Calculated properties

According to mBEEF, a neutral Hf vacancy in HfGeO4 [P21212] (24-atom cell, from the pure elements) (remark: doubtful: it includes the strain energy of another functional's geometry) has a formation energy of 18.07 eV.
At the PBEsol level, the (101) surface of Ra2TeH2 [I4/mmm] (4.2 Å film) shows a surface energy σ of 0.45 J m-2.
At the PBEsol level, a neutral Hg-on-Se antisite (site 6 of 7) in Cd₇HgSe₇Te [P3m1, #156] (48 atoms per supercell) shows a computed energy gap between occupied and unoccupied states of 0.000 eV.
According to PBEsol, a (110)-oriented surface of CaNiIn₄ [Cmcm, #63] (8.5 Å thick film) has a WF of 3.70 eV.
According to HSE06, the (11-20) surface of La2CuZnSi2 [P-6m2] (8.3 Å film) has a WF of 3.42 eV.
According to LDA, a neutral Au-on-Zn antisite in Y2AuZn [P4/mmm] (32-atom cell, from the pure elements) (remark: doubtful: it includes the strain energy of another functional's geometry) has a formation energy of -1.28 eV.
According to r2SCAN, Nb2CrFe3 [R-3m] has a mean density of states in a window of roughly ±0.4 eV centred on E_F of 1.272 states/eV per atom.
According to r2SCAN, ordered Ba₀.₅Ca₀.₅As [P6̄2m, #189] has a mixing energy relative to CaAs and BaAs in the P6̄2m structure of 31.60 meV per atom.
According to r2SCAN, a neutral missing Ga atom (next to 6 Fe, 7 Ga and 1 Zr) in ZrFe₅Ga₇ [C2, #5] (26-site supercell, all Δμ = 0 relative to the elemental phases) has a formation energy of 1.92 eV.
At the r2SCAN level, a (100)-oriented surface of Cu₅Al₂Si [I4/mmm, #139] (7.5 Å thick film) (remark: doubtful: the cells may differ in a second way, such as a distortion that only some of them made, so their differences needn't come from the stated change) shows a surface energy σ of 1.31 J m-2.
According to SevenNet-l3i5 (machine-learned potential), K₂AgSb [Cmcm, #63] has a bulk modulus B_0 of 16 GPa.
According to HSE06, As substituting for S (site 4 of 7) in Cd4Zn3S7 [Imm2] (1 in 14) has a ΔE_sub of 2.66 eV.
According to PBEsol, a (010)-oriented surface of Sr₂Pt₂InSn₃ [Cm, #8] (6.6 Å thick film) has a surface energy σ of 0.96 J m-2.
At the r2SCAN level, the (110) surface of Au8Ag [I4/mmm] (12.2 Å film) shows a surface energy σ of 1.02 J m-2.
At the DD-r2SCANH level, ordered KI₁.₅Br₀.₅ [C2/m, #12] shows a computed E_gap of 3.78 eV.
At the AM05 level, B2 NiAl [Pm3̄m, #221] shows a mean density of states in a window of roughly ±0.4 eV centred on E_F of 0.447 states/eV per atom.
At the HSE06 level, Se-site As (site 2 of 4) in Ta₃RuSe₈ [Cm, #8] (site fraction 1/16) shows a mean density of states in a window of roughly ±0.4 eV centred on E_F of 0.307 states/eV per atom.
According to PBEsol, Pd-site Ni in ErPdCu₄ [F4̄3m, #216] (site fraction 1/4) has a unit-cell edge length a of 6.933 angstrom, a mean distance between the dopant and its 16 nearest neighbours of 2.887 angstrom and a relative change in volume per atom of -0.893 %.
At the r2SCAN+rVV10 level, NbMoSeTe₃ [P3m1, #156] (remark: doubtful) shows a mean density of states in a window of roughly ±0.4 eV centred on E_F of 0.339 states/eV per atom.
At the HSE06@PBE level, the (010) surface of LiC2HO2 [P-1] (9.4 Å film) shows a CBM depth below vacuum of 2.75 eV.
At the r2SCAN level, Sb-site As (site 2 of 4) in In₃Al₂PSb₄ [R3m, #160] (site fraction 1/16) shows a ΔE_sub of -0.40 eV.
At the HSE06 level, NaAuPbSe₂ [P2/c, #13] shows a computed E_gap of 1.44 eV.
At the HSE06 level, S substituting for O (site 1 of 2) in K2Zn3O4 [C2/c] (1 in 16) (remark: doubtful: it includes the strain energy of another functional's geometry) shows a ΔE_sub of 0.99 eV.
According to HSE06, a (010)-oriented surface of InGa₂As₂Sb [Cm, #8] (6.3 Å thick film) has an ionization energy of 5.25 eV.
According to r2SCAN, Hf substituting for Pt in CoPt3 [Pm-3m] (1 in 24) has a mean density of states in a window of roughly ±0.4 eV centred on E_F of 0.732 states/eV per atom, a spin polarisation of the electronic states near the Fermi level of -24.46 % and a largest single-site spin moment (m_max) of 2.266 μB.
At the r2SCAN level, a neutral Zr-on-Sc antisite (site 1 of 2) in Sc2PbZrO6 [R3] (70-atom cell) shows a net μ_spin per cell of 1 μB and a largest single-site spin moment (m_max) of 0.144 μB.
According to r2SCAN+rVV10, a neutral Sb vacancy (11-fold site) in Cs2Sb [Pnma] (48-atom cell, Cs-rich) has a formation energy of 0.31 eV.
According to r2SCAN, ordered CrSn₀.₅Si₁.₅ [C2, #5] (remark: doubtful: the cell and its end members may not have kept one structure) has a mixing energy relative to CrSi₂ and CrSn₂ in the Fddd structure of 309.9 meV per atom.
At the LAK level, Sr substituting for Ca in RbCaH3 [Pm-3m] (1 in 8) (remark: doubtful: it includes the strain energy of another functional's geometry) shows a ΔE_sub of 0.36 eV.
According to HSE06, As-site Sn (site 3 of 4) in InGa₂Al₃As₆ [R3, #146] (site fraction 1/24) has a computed largest E_g near the Fermi energy of 1.270 eV and a computed energy gap between occupied and unoccupied states of 0.000 eV.
According to HISS, Mo-site Cr (15-fold site) in Mo₄Ni₃ [Cmmm, #65] (site fraction 1/16) (remark: doubtful: the cells may be in different spin or electronic states, so their differences needn't come from the stated change) has a mean density of states in a window of roughly ±0.4 eV centred on E_F of 0.422 states/eV per atom.
At the PBEsol level, a (110)-oriented surface of L21 NbCo₂Ga (8.3 Å thick film) shows an avg. NN distance r_NN of 2.449 angstrom, a z_max − z_min of the slab's atomic positions of 6.436 angstrom and a separation of the closest pair of atoms of 2.376 angstrom.